Computed values

At the r2SCAN level, tetragonal Tl₂MgCl₄ (I4/mmm) shows a theoretical density of 4.89 g/cm³, an energy relative to competing phases of 8 meV per atom and a cohesion energy of 3.19 eV/atom.